CCSD(T)//ωB97X-D3(BJ) gives the gas-phase dissociative ionization e⁻ + Si(OH)3(OMe) → Si(OH)2(OMe) + OH⁺ + 2 e⁻ (remark: not checked against measurements) a 0 K thermochemical threshold energy of 18.85 eV. CCSD(T)//ωB97X-D3(BJ) gives the gas-phase dissociative electron attachment e⁻ + GeH2Me → GeH2⁻ + CH3 (remark: not checked against measurements) a 0 K thermochemical threshold energy of 1.08 eV. CCSD(T)//ωB97X-D3(BJ) gives the gas-phase dissociative electron attachment e⁻ + IrO2Br2 → IrO2Br + Br⁻ (remark: not checked against measurements; some of this molecule's thresholds have a large triples correction) a 0 K thermochemical threshold energy of -2.56 eV. r2SCAN-D4//ωB97X-D3(BJ) gives the gas-phase ion-pair formation e⁻ + WF5(OtBu) → WF5⁻ + OtBu⁺ (rearranged) + e⁻ (remark: not checked against measurements) a 0 K thermochemical threshold energy of 8.09 eV. ωB97M-V//ωB97X-D3(BJ) gives the gas-phase dissociative ionization e⁻ + InMe(acac) → InMe⁺ + acac + 2 e⁻ (acac: acetylacetonato) (remark: not checked against measurements) a 0 K thermochemical threshold energy of 9.78 eV. ωB97M-V//ωB97X-D3(BJ) gives the gas-phase dissociative electron attachment e⁻ + GaMe(SMe) → GaMe + SMe⁻ (remark: not checked against measurements) a 0 K thermochemical threshold energy of -0.06 eV. r2SCAN-D4//ωB97X-D3(BJ) gives the reaction CHBr(g) + e⁻ → CH⁺(g) + Br(g) + 2e⁻ (remark: a ground state's spin is unsure) a 0 K thermochemical threshold energy of 14.61 eV. ωB97M-V//ωB97X-D3(BJ) predicts that the gas-phase dissociative ionization e⁻ + YCl2(OiPr) → YCl(OiPr) + Cl⁺ + 2 e⁻ (remark: not checked against measurements) has a 0 K thermochemical threshold energy of 18.35 eV. r2SCAN-D4//ωB97X-D3(BJ) predicts that the gas-phase dissociative ionization e⁻ + SeH(NEtMe) → Se(NEtMe) + H⁺ + 2 e⁻ (remark: not checked against measurements) has a 0 K thermochemical threshold energy of 16.22 eV. B2GP-PLYP-D3(BJ)//ωB97X-D3(BJ) predicts that the gas-phase dissociative electron attachment e⁻ + triazole → C2H2N3 (SMILES C1=NC=N[N]1) + H⁻ (parent molecule: 1,2,4-triazole) (remark: not checked against measurements) has a 0 K thermochemical threshold energy of 4.14 eV. B2GP-PLYP-D3(BJ)//ωB97X-D3(BJ) gives the reaction GaH2F(g) + e⁻ → GaHF⁺(g) + H(g) + 2e⁻ (remark: not checked against measurements) a 0 K thermochemical threshold energy of 11.18 eV. r2SCAN-D4//ωB97X-D3(BJ) gives dissociative ionization of gaseous C2HF5 into CF3CHF + F⁺ + 2 e⁻ by electron impact (parent molecule: pentafluoroethane) a 0 K thermochemical threshold energy of 22.39 eV. ωB97M-V//ωB97X-D3(BJ) predicts that the gas-phase dissociative ionization e⁻ + V(vinyl)Cl3 → VCl3 + C2H3⁺ + 2 e⁻ (remark: not checked against measurements; unsure, as CCSD(T) disagrees) has a 0 K thermochemical threshold energy of 10.42 eV. r2SCAN-D4//ωB97X-D3(BJ) predicts that the reaction SiBr3I(g) + e⁻ → SiBr2I⁺(g) + Br(g) + 2e⁻ (remark: not checked against measurements) has a 0 K thermochemical threshold energy of 11.14 eV. r2SCAN-D4//ωB97X-D3(BJ) gives the gas-phase ion-pair formation e⁻ + HfOF → HfF⁺ + O⁻ + e⁻ (remark: not checked against measurements) a 0 K thermochemical threshold energy of 13.18 eV. CCSD(T)//ωB97X-D3(BJ) gives the gas-phase dissociative electron attachment e⁻ + HMe-amd → CH3NHC(CH3)NCH2 + H⁻ (parent molecule: N,N'-dimethylacetamidine) (remark: not checked against measurements) a 0 K thermochemical threshold energy of 2.99 eV. r2SCAN-D4//ωB97X-D3(BJ) gives electron-induced heterolytic cleavage of gas-phase RhS into the Rh cation and the S anion (remark: not checked against measurements; an atom's spin-orbit lowering may be too small) a 0 K thermochemical threshold energy of 9.38 eV. B2GP-PLYP-D3(BJ)//ωB97X-D3(BJ) predicts that the gas-phase dissociative ionization e⁻ + Mo(MeCp)(CO)2 → Mo(CO)2 + MeCp⁺ + 2 e⁻ (remark: not checked against measurements; a ground state's spin is unsure) has a 0 K thermochemical threshold energy of 12.49 eV. B2GP-PLYP-D3(BJ)//ωB97X-D3(BJ) gives the gas-phase ion-pair formation e⁻ + PMe2(NHtBu) → PMe(NHtBu)⁺ + CH3⁻ + e⁻ (remark: not checked against measurements) a 0 K thermochemical threshold energy of 9.01 eV. PBE0-D3(BJ)//ωB97X-D3(BJ) gives the electron-attachment-induced fragmentation of vapor-phase GeF2Br into GeF2⁻ and neutral Br (remark: not checked against measurements) a 0 K thermochemical threshold energy of 0.40 eV. PBE0-D3(BJ)//ωB97X-D3(BJ) predicts that the electron-attachment-induced fragmentation of vapor-phase H2NCH2CH2NH2 into NH2CHCH2NH2⁻ and neutral H (parent molecule: ethylenediamine) (remark: not checked against measurements) has a 0 K thermochemical threshold energy of 3.95 eV. ωB97M-V//ωB97X-D3(BJ) predicts that the gas-phase dissociative ionization e⁻ + Si(O)MeF → Si(O)Me⁺ + F + 2 e⁻ (remark: not checked against measurements) has a 0 K thermochemical threshold energy of 14.52 eV. PBE0-D3(BJ)//ωB97X-D3(BJ) gives the gas-phase dissociative electron attachment e⁻ + RuCpH(CO)2 → RuH(CO)2 + Cp⁻ (remark: not checked against measurements) a 0 K thermochemical threshold energy of 2.75 eV. r2SCAN-D4//ωB97X-D3(BJ) predicts that the gas-phase dissociative ionization e⁻ + PhOMe → C7H7O (SMILES [CH2]Oc1ccccc1) + H⁺ + 2 e⁻ (parent molecule: anisole) has a 0 K thermochemical threshold energy of 17.53 eV. r2SCAN-D4//ωB97X-D3(BJ) predicts that the electron-attachment-induced fragmentation of vapor-phase IrO2Br2 into IrO2Br⁻ and neutral Br (remark: not checked against measurements) has a 0 K thermochemical threshold energy of -1.23 eV. B2GP-PLYP-D3(BJ)//ωB97X-D3(BJ) predicts that the gas-phase dissociative electron attachment e⁻ + C2F5CH=CH2 → C2F5⁻ + C2H3 (parent molecule: 3,3,4,4,4-pentafluoro-1-butene) (remark: not checked against measurements) has a 0 K thermochemical threshold energy of 2.68 eV. ωB97M-V//ωB97X-D3(BJ) gives the gas-phase dissociative electron attachment e⁻ + GaMe2F → GaMeF⁻ + CH3 (remark: not checked against measurements) a 0 K thermochemical threshold energy of 1.55 eV. B2GP-PLYP-D3(BJ)//ωB97X-D3(BJ) predicts that the gas-phase dissociative ionization e⁻ + Mo(C4H6)(CO)2 → Mo(C4H6)(CO) + CO⁺ + 2 e⁻ (ligand: butadiene) (remark: not checked against measurements) has a 0 K thermochemical threshold energy of 16.07 eV. PBE0-D3(BJ)//ωB97X-D3(BJ) predicts that the gas-phase ion-pair formation e⁻ + ZrCpH2 → ZrCpH⁺ + H⁻ + e⁻ (remark: not checked against measurements) has a 0 K thermochemical threshold energy of 8.21 eV. r2SCAN-D4//ωB97X-D3(BJ) predicts that the gas-phase dissociative ionization e⁻ + LiMe → Li⁺ + CH3 + 2 e⁻ (remark: not checked against measurements) has a 0 K thermochemical threshold energy of 7.16 eV. r2SCAN-D4//ωB97X-D3(BJ) predicts that the gas-phase ion-pair formation e⁻ + Ta(NEt)F3 → Ta(NEt)F2⁺ + F⁻ + e⁻ (remark: not checked against measurements) has a 0 K thermochemical threshold energy of 11.13 eV. PBE0-D3(BJ)//ωB97X-D3(BJ) gives the gas-phase dissociative electron attachment e⁻ + GaH(NEtMe) → GaH⁻ + NEtMe (remark: not checked against measurements) a 0 K thermochemical threshold energy of 1.40 eV.